Calculated properties

At the HISS level, a Si dangling bond (backed by three Si) with added OH near the interface of nitrided SiO2 on Si(001) (1.4 Å from interface 1 on the Si side) (remark: one site in one model; the site was built around H, so may be tight; a lower structure may be missing; not checked against measurements) shows an OH binding energy (positive = bound) vs. the free radical, charge state 0 before and after of 4.72 eV, a binding energy (positive if bound) relative to a free OH radical (Fermi level at the VBM of Si) of 4.69 eV, a binding energy (positive if bound) relative to a free OH radical (Fermi level at mid-gap of Si) of 4.72 eV and a binding energy (positive if bound) relative to a free OH radical (Fermi level at the CBM of Si) of 4.47 eV.